Calculated properties

(110)-oriented CoPt<sub>4</sub>Ni surface [P4/mmm], 3.8 Å slab; DFT (r2SCAN); surface energy 2.26 J/m2
YRh<sub>2</sub>Ga<sub>2</sub> [P4/nmm]; DFT-PBEsol (remark: without LO-TO splitting); top optical phonon 272 cm-1